Within rev-vdW-DF2 with HSE06 band edges, Nᵢ in greenockite (CdS) (atoms exchanged with reservoirs of the pure elements) (remark: a lower state may be missing; not checked against measurements) is found to have a midgap formation energy of 3.31 eV and a stable charge state q at midgap EF of 1 e.
the 180° polarization domain wall on the (010) plane of orthorhombic Zr₀.₉₂₉Ce₀.₀₇₁O₂ (space group No. 29, Pca2_1) (tetragonal distortion of opposite sign in the two domains, polar layers at the same height, Pbca locally, 1 random configuration, cell size 168 sites) was studied in HSE06 on r²SCAN+rVV10 geometries (remark: not checked against measurements), where its domain wall formation energy per unit area equals 1 mJ/m² and its mean barrier for the wall to move one step, held flat (with oxygen crossing the cation plane) equals 247 mJ/m².
Interstitial F in alpha-quartz SiO2 [P3221] was studied in r²SCAN with HSE06 band edges (remark: a lower state may be missing; such peaks were too low in GaN), where its vertical emission energy for radiative electron capture by the 0 state equals 4.64 eV.
the gas-phase dissociative electron attachment e⁻ + RuMe3 → RuMe2 + CH3⁻ was studied in B2GP-PLYP-D3(BJ)//ωB97X-D3(BJ) (remark: not checked against measurements), where its thermochemical threshold Eth(0 K) equals 2.52 eV.
Within harmonic transition-state theory on rev-vdW-DF2, the reaction CH2C(O)CHNC* → CH2C(CH)O* + CN* on Cu(111) (remark: this method missed its lab check on barriers) is found to have a log10 of the forward rate constant in s⁻¹ at 200 °C of 0.8, a log10 of the forward rate constant in s⁻¹ at 300 °C of 3.1, a log10 of the forward rate constant in s⁻¹ at 400 °C of 4.8 and a common logarithm of the rate constant of the back reaction in s⁻¹ per site, at 300 °C and unit coverages of 5.1.
Within r²SCAN molecular dynamics, one impact of a neutral 4 eV Xe atom on clean Pt(111) surface (45° off normal, 0 K slab, initial line of flight 1.40 and 1.12 Å from two Pt atoms of the top layer, depth z positive into the slab from the outermost host atom) (remark: one trajectory, not a mean) is found to have an Ek(slab) after 466.8 fs of 0.46 eV and an Ek(slab) after 508.8 fs of 0.48 eV.
cleavage of the SiF₂I–Br bond in gas-phase SiF₂BrI was studied in ωB97M-V//ωB97X-D3(BJ) (remark: not checked against measurements), where its D_0 equals 4.00 eV.
Within HSE06 on r²SCAN geometries, a Ga atom (with a share of the trapped electrons; neighbours O at 1.85, 1.88 and 1.89 Å; nearest metal Zn at 2.48 Å; 1.71 Å from the defect) at an O vacancy (charge 0; the missing O was bonded to 1 Ga and 2 Zn; nearest metals Zn at 1.6 Å, Ga at 1.7 Å, Zn at 1.8 Å, Zn at 2.7 Å and Zn at 3.3 Å) in amorphous-phase InGaZnO₄ (remark: such values missed their lab check; a learned potential made the glass; the sign means little, as η is near 1) is found to have a C_Q (e²qQ/h) of ⁷¹Ga of -12.9 MHz and an electric field gradient asymmetry parameter of 0.86.